rhombohedral SrPdH$_6$ (space group R$\bar{3}$m, No. 166) by r2SCAN meta-GGA -> heat of formation -0.31 eV atom⁻¹
monoclinic Cs$_2$NaGaI$_4$ (space group P2/m, No. 10) by vdW-DF3-opt1 -> heat of formation -1.45 eV atom⁻¹
monoclinic Mg$_6$SSe$_5$ (space group C2/m, No. 12) by SCAN+rVV10 -> heat of formation -1.48 eV atom⁻¹
tetragonal SrAg$_2$P$_2$ (space group I4/mmm, No. 139) by SevenNet-0 (machine-learned potential) -> heat of formation -0.51 eV atom⁻¹
TaRuN2 (space group Pmm2) by BLYP (remark: doubtful: it includes the strain energy of another functional's geometry) -> heat of formation -0.43 eV atom⁻¹
Zr6MoSn (space group Pm-3) by PET-MAD-S 1.6 (machine-learned potential) -> heat of formation -0.17 eV atom⁻¹
rhombohedral SnGeSe$_3$ (space group R$\bar{3}$, No. 148) by rVV10 -> heat of formation -0.17 eV atom⁻¹
cubic W$_3$Rh (space group Pm$\bar{3}$m, No. 221) by GGA-PBEsol -> heat of formation 0.12 eV atom⁻¹
orthorhombic GaAlNAs (space group Pmn2$_1$, No. 31) by HSE06 hybrid DFT -> heat of formation -0.59 eV atom⁻¹
tetragonal ZrGeTe (space group P4/nmm, No. 129) by r2SCAN meta-GGA (remark: doubtful: it includes the strain energy of another functional's geometry) -> heat of formation -0.88 eV atom⁻¹
monoclinic PdGeS$_4$ (space group P2/m, No. 10) by SevenNet-l3i5 (machine-learned potential) (remark: doubtful: it includes the strain energy of another functional's geometry) -> heat of formation -0.19 eV atom⁻¹
tetragonal Na$_2$BaP$_2$ (space group I4/mmm, No. 139) by PET-OMAD-S (machine-learned potential) -> heat of formation -0.63 eV atom⁻¹
BaMgAg2Au (space group Imm2) by PET-MAD-S 1.6 (machine-learned potential) -> heat of formation -0.37 eV atom⁻¹
monoclinic Al$_4$PAs$_3$ (space group C2/m, No. 12) by BEEF-vdW -> heat of formation -0.20 eV atom⁻¹
tetragonal Cs$_2$Li$_4$BrCl$_5$ (space group I$\bar{4}$2m, No. 121) by HSE06 hybrid DFT -> heat of formation -1.94 eV atom⁻¹
cubic LiVOsSi (space group F$\bar{4}$3m, No. 216) by DFT-LDA -> heat of formation -0.47 eV atom⁻¹
monoclinic InGa$_6$P$_4$Sb$_3$ (space group Cm, No. 8) by r2SCAN+rVV10 -> heat of formation -0.30 eV atom⁻¹
orthorhombic PbSi$_5$C$_6$ (space group C222, No. 21) by PET-OMAD-S (machine-learned potential) -> heat of formation 0.12 eV atom⁻¹
cubic RhCuAl$_6$ (space group Fm$\bar{3}$m, No. 225) by HSE06 hybrid DFT -> heat of formation -0.29 eV atom⁻¹
rhombohedral Mg$_2$Cd$_2$BeTe$_5$ (space group R3m, No. 160) by GGA-PBEsol -> heat of formation -0.49 eV atom⁻¹
monoclinic CdAu$_2$Ag$_6$Zn$_3$ (space group C2/m, No. 12) by PBEsol+D3(BJ) (remark: doubtful: it includes the strain energy of another functional's geometry) -> heat of formation -0.05 eV atom⁻¹
tetragonal SbAsO$_4$ (space group I4$_1$/a, No. 88) by SevenNet-l3i5 (machine-learned potential) -> heat of formation -1.17 eV atom⁻¹
hexagonal Sc$_3$ZnAl$_3$Si$_2$ (space group P$\bar{6}$2m, No. 189) by HSE06 hybrid DFT (remark: doubtful: it includes the strain energy of another functional's geometry) -> heat of formation -0.60 eV atom⁻¹
tetragonal Zr$_2$InMg (space group P4/mmm, No. 123) by r2SCAN meta-GGA -> heat of formation -0.18 eV atom⁻¹